With r2SCAN meta-GGA, we obtain for Ga3Al5PAs7 [R3m, No. 160] (with the lattice vectors of In3Al5PAs7) a conduction-band effective mass of 0.08 mₑ.
Calculations on CrCo [P-6m2] with MACE-MPA-0 (machine-learned potential) yield an energy per atom referenced to the P4/mmm structure of 69.87 meV/atom.
Calculations on Ru6Cd5P [Immm, No. 71] with r2SCAN meta-GGA yield a magnetic moment of 0.37 μB per atom.
Calculations on Nb6MoPd [I4/mmm] (-1.5% biaxial strain in the (110) plane) with r2SCAN meta-GGA yield a volume per atom of 17.1 A^3/atom.
With DFT-LDA, we obtain for Ni2CoGe [F-43m, No. 216] a formation energy per atom of -0.22 eV per atom.
With r2SCAN meta-GGA, we obtain for HfAu5Zn4 [P4/mmm] (+2% biaxial strain in the (001) plane) an a-axis lattice constant of 3.207 Å, a c-axis length of 16.01 Å, a theoretical density of 14.36 g cm⁻³, an average nearest-neighbor distance ⟨d_NN⟩ of 2.760 Å, a d_min(Zn–first shell) of 2.737 Å and a longest Zn bond length in the first coordination shell of 2.762 Å.
With DFT-LDA, we obtain for IrRu3 [Pm-3m, No. 221] a volume per atom of 13.2 A^3/atom.
Calculations on PtCu [Cmmm] with vdW-DF3-opt1 yield a mean density of states in a window of roughly ±0.2 eV centred on E_F of 0.679 states/eV per atom.
Calculations on Al2NP [R3m, No. 160] with AK13 yield a conduction-band effective mass of 0.28 mₑ.
With DFT-LDA, we obtain for W4Te7Se [Cm] a theoretical electronic band gap of 0.80 eV.
With DFT (PBEsol), we obtain for Zr3NiO [Cmcm, No. 63] (-1% biaxial strain parallel to (001)) a theoretical electronic band gap of 0.00 eV.
With SG4, we obtain for Sr4CoNi3Ga8 [Cm, No. 8] a mean density of states in a window of roughly ±0.4 eV centred on E_F of 0.569 states/eV per atom.
Calculations on Ti2Cu3 [P4/nmm] (+2.25% shear strain between [100] and [001]) with r2SCAN meta-GGA yield a mean density of states in a window of roughly ±0.2 eV centred on E_F of 0.341 states/eV per atom, a spin polarization ratio near the Fermi energy of -1.16 %, a largest local magnetic moment (spin contribution) of 0.361 Bohr magnetons, a ΔE vs. the undeformed cell of 1.850 meV/atom and a τ of 1.909 GPa.
With DFT (PBEsol), we obtain for Rb2AgTlF6 [C2/m, No. 12] (uniaxial strain ∥ [100]: +1%) a ΔE vs. the undeformed cell of 0.107 meV/atom and a tension-positive uniaxial stress of 0.274 GPa.
With HSE06 hybrid DFT, we obtain for RbKCdO2 [I4mm, No. 107] (+1.5% biaxial strain parallel to (001)) an a-axis lattice constant of 4.108 Å, a c-axis length of 14.29 Å, a theoretical density of 3.704 g cm⁻³, an average nearest-neighbor distance ⟨d_NN⟩ of 2.270 Å, a d_min(O–first shell) of 1.967 Å and a longest O bond length in the first coordination shell of 1.967 Å.
Calculations on RbKBrI [P4/mmm, No. 123] with PET-OMat-S+D3(BJ) (machine-learned potential) yield a c44 of 3.17 GPa, a ν_VRH of 0.291, a longitudinal sound speed in the polycrystalline material of 2.589 km/s, a S-wave velocity of the polycrystalline material of 1.406 km/s and a θ_D^el of 133.9 K.
Calculations on GeH3Cl [Cmc21, No. 36] (at 1 GPa) with DFT-LDA yield a theoretical electronic band gap of 4.28 eV.
With r2SCAN meta-GGA, we obtain for In3Ga2AlP6 [Pm, No. 6] a hole effective mass m_h* harmonically averaged over directions of 0.255 mₑ.
Calculations on TaPt8 [I4/mmm, No. 139] with DFT (PBEsol) yield a formation energy per atom of -0.42 eV per atom.
With r2SCAN meta-GGA, we obtain for C3H9Br2IS [C2/c] (remark: without LO-TO splitting) a maximum zone-center phonon frequency (no LO-TO splitting) of 3168 cm^-1.
With DFT (PBEsol), we obtain for CsY2TlTe4 [P-6m2, No. 187] (+1.2% biaxial strain parallel to (0001)) a hole effective mass m_h* harmonically averaged over directions of 0.534 mₑ, a ΔE vs. the undeformed cell of 1.566 meV/atom and an avg. in-plane stress (+ = tension) of 0.636 GPa.
With vdW-DF2, we obtain for Gd2CN2O2 [P-3m1, No. 164] (-0.8% biaxial strain parallel to (0001)) a largest local magnetic moment (spin contribution) of 6.753 Bohr magnetons.
With Stillinger-Weber (force field), we obtain for Zn4S2SeTe [P3m1, No. 156] (uniaxial strain ∥ [0001]: +2%) a volume per atom of 23.2 A^3/atom.
Calculations on PbLaAgS2Se [Cmcm, No. 63] with AM05 yield a theoretical lowest direct bandgap of 1.715 eV.
With r2SCAN meta-GGA, we obtain for Hf2Zr3N4 [P-3m1, No. 164] (at 3 GPa) a volume per atom of 13.0 A^3/atom.
With HSE06 hybrid DFT, we obtain for RhAg3Cu4 [P2/m, No. 10] (+1.6% biaxial strain parallel to (001)) a theoretical electronic band gap of 0.00 eV.
Calculations on AgAuNiSb [P3m1] with HSE06 hybrid DFT yield a volume per atom of 18.2 A^3/atom.
Calculations on Cu4PtNi [Pm] with DFT (PBEsol) yield a volume per atom of 11.9 A^3/atom.
With LAK, we obtain for CuBC4N4 [P-43m] a conduction-band effective mass of 2.43 mₑ.
Calculations on SrAuAl2Ge [I4mm, No. 107] (with the lattice vectors of SrAuIn2Ge) with DFT-LDA yield a theoretical electronic band gap of 0.00 eV.
With PBEsol+SOC, we obtain for Na2Zn7Al [P-4m2, No. 115] a mean density of states in a window of roughly ±0.2 eV centred on E_F of 0.441 states/eV per atom.
With r2SCAN meta-GGA, we obtain for LaCrSi [P4/nmm] a magnetic moment of 0.94 μB per atom.